| Formula | Symmetry | Case | Functional | Remark | Result |
|---|---|---|---|---|---|
| Li2AgAl | F-43m | (110) top surface, current in that plane and perpendicular to [1-10], single crystal with fully diffuse surfaces | r2SCAN + a Boltzmann size-effect model | not checked against measurements; its bulk resistivity comes from a calculation that missed its lab check | resistivity at 295 K for a film thickness of 5 nm 13.7 μΩ·cm; resistivity at 295 K for a film thickness of 10 nm 10.4 μΩ·cm; resistivity at 295 K for a film thickness of 20 nm 8.58 μΩ·cm |
| LuNi$_4$B | P6/mmm | (10-10)-oriented single crystal, current in the (10-10) plane at 90° to [-12-10], completely diffuse boundary scattering at the surfaces | r2SCAN + a Boltzmann size-effect model | not checked against measurements; its bulk resistivity comes from a calculation that missed its lab check | resistivity at 295 K for a film thickness of 5 nm 14.3 μΩ·cm; resistivity at 295 K for a film thickness of 10 nm 12.1 μΩ·cm; resistivity at 295 K for a film thickness of 20 nm 11.0 μΩ·cm |
| ScGe | Cmcm | single-crystalline, specularity parameter p = 0, average over crystal orientations | PBEsol + a Boltzmann size-effect model | not checked against measurements; its bulk resistivity comes from a calculation that missed its lab check | resistivity at 295 K for a film thickness of 5 nm 63.6 μΩ·cm; resistivity at 295 K for a film thickness of 10 nm 47.8 μΩ·cm; resistivity at 295 K for a film thickness of 20 nm 39.6 μΩ·cm; resistivity at 295 K for a film thickness of 50 nm 34.9 μΩ·cm |
| CaCu5-type SrCu$_5$ | P6/mmm | (11-20)-oriented single crystal, current direction [0001], completely diffuse boundary scattering at the surfaces | r2SCAN + a Boltzmann size-effect model | not checked against measurements; its bulk resistivity comes from a calculation that missed its lab check | resistivity at 295 K for a film thickness of 5 nm 12.2 μΩ·cm; resistivity at 295 K for a film thickness of 10 nm 9.45 μΩ·cm; resistivity at 295 K for a film thickness of 20 nm 8.10 μΩ·cm |
| YAu$_2$Si$_2$ | I4/mmm | (001)-oriented single crystal, current in the (001) plane at 90° to [100], completely diffuse boundary scattering at the surfaces | r2SCAN + a Boltzmann size-effect model | not checked against measurements; its bulk resistivity comes from a calculation that missed its lab check | resistivity at 295 K for a film thickness of 5 nm 29.5 μΩ·cm; resistivity at 295 K for a film thickness of 10 nm 24.5 μΩ·cm; resistivity at 295 K for a film thickness of 20 nm 21.6 μΩ·cm |
| C54 TiSi$_2$ | Fddd | (100) top surface, current along [011], single crystal, fully diffuse surfaces, axes chosen so that a < b < c | r2SCAN + a Boltzmann size-effect model | not checked against measurements; its bulk resistivity comes from a calculation that missed its lab check | resistivity at 295 K for a film thickness of 5 nm 25.4 μΩ·cm; resistivity at 295 K for a film thickness of 10 nm 18.5 μΩ·cm; resistivity at 295 K for a film thickness of 20 nm 14.8 μΩ·cm |
| Li$_2$AgSn | F-43m | (001)-oriented single crystal, current direction [110], completely diffuse boundary scattering at the surfaces | r2SCAN + a Boltzmann size-effect model | not checked against measurements; its bulk resistivity comes from a calculation that missed its lab check | resistivity at 295 K for a film thickness of 5 nm 19.8 μΩ·cm; resistivity at 295 K for a film thickness of 10 nm 14.9 μΩ·cm; resistivity at 295 K for a film thickness of 20 nm 12.0 μΩ·cm |
| Ni3Sn | P63/mmc | averaged over orientations, single crystal with fully diffuse surfaces | RPBE + a Boltzmann size-effect model | not checked against measurements; its bulk resistivity comes from a calculation that missed its lab check | resistivity at 295 K for a film thickness of 5 nm 32.8 μΩ·cm; resistivity at 295 K for a film thickness of 10 nm 24.6 μΩ·cm; resistivity at 295 K for a film thickness of 20 nm 20.1 μΩ·cm; resistivity at 295 K for a film thickness of 50 nm 17.4 μΩ·cm |
| tetragonal Mo$_5$Si$_3$ | I4/mcm | (100)-oriented single crystal, current in the (100) plane at 90° to [001], completely diffuse boundary scattering at the surfaces | r2SCAN + a Boltzmann size-effect model | not checked against measurements; its bulk resistivity comes from a calculation that missed its lab check | resistivity at 295 K for a film thickness of 5 nm 60.6 μΩ·cm; resistivity at 295 K for a film thickness of 10 nm 49.6 μΩ·cm; resistivity at 295 K for a film thickness of 20 nm 44.2 μΩ·cm |
| CaAg | Cmcm | single-crystalline, specularity parameter p = 0, average over crystal orientations | PBEsol + a Boltzmann size-effect model | not checked against measurements; its bulk resistivity comes from a calculation that missed its lab check | resistivity at 295 K for a film thickness of 5 nm 25.9 μΩ·cm; resistivity at 295 K for a film thickness of 10 nm 18.9 μΩ·cm; resistivity at 295 K for a film thickness of 20 nm 15.0 μΩ·cm; resistivity at 295 K for a film thickness of 50 nm 12.6 μΩ·cm |
| Pd$_2$Be | I4/mmm | (100)-oriented single crystal, current direction [010], completely diffuse boundary scattering at the surfaces | r2SCAN + a Boltzmann size-effect model | not checked against measurements; its bulk resistivity comes from a calculation that missed its lab check | resistivity at 295 K for a film thickness of 5 nm 9.50 μΩ·cm; resistivity at 295 K for a film thickness of 10 nm 6.42 μΩ·cm; resistivity at 295 K for a film thickness of 20 nm 4.70 μΩ·cm |
| Nb$_2$SnC MAX phase | - | (10-11)-oriented single crystal, current direction [-12-10], completely diffuse boundary scattering at the surfaces | r2SCAN + a Boltzmann size-effect model | not checked against measurements; its bulk resistivity comes from a calculation that missed its lab check | resistivity at 295 K for a film thickness of 5 nm 24.6 μΩ·cm; resistivity at 295 K for a film thickness of 10 nm 19.2 μΩ·cm; resistivity at 295 K for a film thickness of 20 nm 16.5 μΩ·cm |
| YCo2Si2 | I4/mmm | (101) top surface, current in that plane and perpendicular to [010], single crystal with fully diffuse surfaces | r2SCAN + a Boltzmann size-effect model | not checked against measurements; its bulk resistivity comes from a calculation that missed its lab check | resistivity at 295 K for a film thickness of 5 nm 18.7 μΩ·cm; resistivity at 295 K for a film thickness of 10 nm 14.0 μΩ·cm; resistivity at 295 K for a film thickness of 20 nm 11.5 μΩ·cm |
| YNi$_2$Ge$_2$ | I4/mmm | single-crystalline, specularity parameter p = 0, average over crystal orientations | PBEsol + a Boltzmann size-effect model | not checked against measurements; its bulk resistivity comes from a calculation that missed its lab check | resistivity at 295 K for a film thickness of 5 nm 36.8 μΩ·cm; resistivity at 295 K for a film thickness of 10 nm 30.6 μΩ·cm; resistivity at 295 K for a film thickness of 20 nm 27.4 μΩ·cm; resistivity at 295 K for a film thickness of 50 nm 25.5 μΩ·cm |
| AlB2-type VB2 | P6/mmm | (0001) top surface, current in that plane and perpendicular to [11-20], single crystal with fully diffuse surfaces | r2SCAN + a Boltzmann size-effect model | not checked against measurements; its bulk resistivity comes from a calculation that missed its lab check | resistivity at 295 K for a film thickness of 5 nm 19.1 μΩ·cm; resistivity at 295 K for a film thickness of 10 nm 14.0 μΩ·cm; resistivity at 295 K for a film thickness of 20 nm 11.3 μΩ·cm |
| B20 PdAl | - | (111)-oriented single crystal, current in the (111) plane at 90° to [10-1], completely diffuse boundary scattering at the surfaces | r2SCAN + a Boltzmann size-effect model | not checked against measurements; its bulk resistivity comes from a calculation that missed its lab check; leaves out conduction by topological surface states | resistivity at 295 K for a film thickness of 5 nm 32.2 μΩ·cm; resistivity at 295 K for a film thickness of 10 nm 22.8 μΩ·cm; resistivity at 295 K for a film thickness of 20 nm 17.7 μΩ·cm |
| NiSi | Pmmn | averaged over orientations, grain-boundary-free, specularity parameter 0, a shorter than b | PBEsol + a Boltzmann size-effect model | not checked against measurements; its bulk resistivity comes from a calculation that missed its lab check | resistivity at 295 K for a film thickness of 5 nm 22.2 μΩ·cm; resistivity at 295 K for a film thickness of 10 nm 16.2 μΩ·cm; resistivity at 295 K for a film thickness of 20 nm 12.9 μΩ·cm; resistivity at 295 K for a film thickness of 50 nm 10.8 μΩ·cm |
| NaCl-type LuS | - | single-crystalline, specularity parameter p = 0, average over crystal orientations | r2SCAN + a Boltzmann size-effect model | not checked against measurements; its bulk resistivity comes from a calculation that missed its lab check; the phonons aren't converged | resistivity at 295 K for a film thickness of 5 nm 35.3 μΩ·cm; resistivity at 295 K for a film thickness of 10 nm 30.4 μΩ·cm; resistivity at 295 K for a film thickness of 20 nm 28.2 μΩ·cm; resistivity at 295 K for a film thickness of 50 nm 27.0 μΩ·cm |
| Li$_5$Ni$_3$N$_3$ | P-62m | single-crystalline, specularity parameter p = 0, average over crystal orientations | r2SCAN + a Boltzmann size-effect model | not checked against measurements; its bulk resistivity comes from a calculation that missed its lab check | resistivity at 295 K for a film thickness of 5 nm 287 μΩ·cm; resistivity at 295 K for a film thickness of 10 nm 158 μΩ·cm; resistivity at 295 K for a film thickness of 20 nm 93.6 μΩ·cm; resistivity at 295 K for a film thickness of 50 nm 54.8 μΩ·cm |
| Nb$_2$B$_3$ | Cmcm | single-crystalline, specularity parameter p = 0, average over crystal orientations | RPBE + a Boltzmann size-effect model | not checked against measurements; its bulk resistivity comes from a calculation that missed its lab check | resistivity at 295 K for a film thickness of 5 nm 24.0 μΩ·cm; resistivity at 295 K for a film thickness of 10 nm 18.5 μΩ·cm; resistivity at 295 K for a film thickness of 20 nm 15.5 μΩ·cm; resistivity at 295 K for a film thickness of 50 nm 13.8 μΩ·cm |
| OsSi | Pm-3m | (111) top surface, current along [10-1], single crystal with fully diffuse surfaces | r2SCAN + a Boltzmann size-effect model | not checked against measurements; its bulk resistivity comes from a calculation that missed its lab check | resistivity at 295 K for a film thickness of 5 nm 22.5 μΩ·cm; resistivity at 295 K for a film thickness of 10 nm 14.5 μΩ·cm; resistivity at 295 K for a film thickness of 20 nm 9.92 μΩ·cm |
| D022 NbPd3 | I4/mmm | (001) top surface, current in that plane and perpendicular to [100], single crystal with fully diffuse surfaces | r2SCAN + a Boltzmann size-effect model | not checked against measurements; its bulk resistivity comes from a calculation that missed its lab check | resistivity at 295 K for a film thickness of 5 nm 21.7 μΩ·cm; resistivity at 295 K for a film thickness of 10 nm 16.8 μΩ·cm; resistivity at 295 K for a film thickness of 20 nm 14.0 μΩ·cm |
| CaRh2Ge2 | I4/mmm | (110) top surface, current in that plane and perpendicular to [1-10], single crystal with fully diffuse surfaces | r2SCAN + a Boltzmann size-effect model | not checked against measurements; its bulk resistivity comes from a calculation that missed its lab check | resistivity at 295 K for a film thickness of 5 nm 20.1 μΩ·cm; resistivity at 295 K for a film thickness of 10 nm 14.7 μΩ·cm; resistivity at 295 K for a film thickness of 20 nm 11.7 μΩ·cm |
| NbRh | Pmma | (011)-oriented single crystal, current direction [01-1], completely diffuse boundary scattering at the surfaces | PBEsol + a Boltzmann size-effect model | not checked against measurements; its bulk resistivity comes from a calculation that missed its lab check; the lattice has imaginary phonons at 295 K in one or more functionals | resistivity at 295 K for a film thickness of 5 nm 35.5 μΩ·cm; resistivity at 295 K for a film thickness of 10 nm 31.0 μΩ·cm; resistivity at 295 K for a film thickness of 20 nm 28.9 μΩ·cm |
| CsCl-type ScPd | - | single-crystalline, specularity parameter p = 0, average over crystal orientations | r2SCAN + SOC + a Boltzmann size-effect model | not checked against measurements; its bulk resistivity comes from a calculation that missed its lab check | resistivity at 295 K for a film thickness of 5 nm 18.7 μΩ·cm; resistivity at 295 K for a film thickness of 10 nm 14.5 μΩ·cm; resistivity at 295 K for a film thickness of 20 nm 12.4 μΩ·cm; resistivity at 295 K for a film thickness of 50 nm 11.2 μΩ·cm |
| orthorhombic Ni$_3$Sb | - | (010)-oriented top face, current direction [100], single-crystalline, specularity p = 0, a axis shorter than b | r2SCAN + a Boltzmann size-effect model | not checked against measurements; its bulk resistivity comes from a calculation that missed its lab check | resistivity at 295 K for a film thickness of 5 nm 14.6 μΩ·cm; resistivity at 295 K for a film thickness of 10 nm 11.7 μΩ·cm; resistivity at 295 K for a film thickness of 20 nm 10.2 μΩ·cm |
| cubic Laves phase MgCu$_2$ | - | single-crystalline, specularity parameter p = 0, average over crystal orientations | r2SCAN + a Boltzmann size-effect model | not checked against measurements; its bulk resistivity comes from a calculation that missed its lab check | resistivity at 295 K for a film thickness of 5 nm 12.0 μΩ·cm; resistivity at 295 K for a film thickness of 10 nm 8.43 μΩ·cm; resistivity at 295 K for a film thickness of 20 nm 6.47 μΩ·cm; resistivity at 295 K for a film thickness of 50 nm 5.23 μΩ·cm |
| LiIrAl$_2$ | Fm-3m | single-crystalline, specularity parameter p = 0, average over crystal orientations | r2SCAN + a Boltzmann size-effect model | not checked against measurements; its bulk resistivity comes from a calculation that missed its lab check | resistivity at 295 K for a film thickness of 5 nm 18.1 μΩ·cm; resistivity at 295 K for a film thickness of 10 nm 14.0 μΩ·cm; resistivity at 295 K for a film thickness of 20 nm 11.8 μΩ·cm; resistivity at 295 K for a film thickness of 50 nm 10.5 μΩ·cm |
| TaB | Cmcm | single-crystalline, specularity parameter p = 0, average over crystal orientations | r2SCAN + SOC + a Boltzmann size-effect model | not checked against measurements; its bulk resistivity comes from a calculation that missed its lab check | resistivity at 295 K for a film thickness of 5 nm 27.4 μΩ·cm; resistivity at 295 K for a film thickness of 10 nm 19.8 μΩ·cm; resistivity at 295 K for a film thickness of 20 nm 15.5 μΩ·cm; resistivity at 295 K for a film thickness of 50 nm 12.8 μΩ·cm |
| Ta$_2$Si | I4/mcm | (110)-oriented single crystal, current in the (110) plane at 90° to [001], completely diffuse boundary scattering at the surfaces | r2SCAN + a Boltzmann size-effect model | not checked against measurements; its bulk resistivity comes from a calculation that missed its lab check | resistivity at 295 K for a film thickness of 5 nm 59.8 μΩ·cm; resistivity at 295 K for a film thickness of 10 nm 51.0 μΩ·cm; resistivity at 295 K for a film thickness of 20 nm 46.7 μΩ·cm |
| β-WB | Cmcm | (010) top surface, current along [001], single crystal with fully diffuse surfaces | r2SCAN + a Boltzmann size-effect model | not checked against measurements; its bulk resistivity comes from a calculation that missed its lab check | resistivity at 295 K for a film thickness of 5 nm 16.2 μΩ·cm; resistivity at 295 K for a film thickness of 10 nm 13.6 μΩ·cm; resistivity at 295 K for a film thickness of 20 nm 12.2 μΩ·cm |
| YMgCu$_4$ | F-43m | single-crystalline, specularity parameter p = 0, average over crystal orientations | r2SCAN + SOC + a Boltzmann size-effect model | not checked against measurements; its bulk resistivity comes from a calculation that missed its lab check | resistivity at 295 K for a film thickness of 5 nm 26.4 μΩ·cm; resistivity at 295 K for a film thickness of 10 nm 19.9 μΩ·cm; resistivity at 295 K for a film thickness of 20 nm 16.5 μΩ·cm; resistivity at 295 K for a film thickness of 50 nm 14.5 μΩ·cm |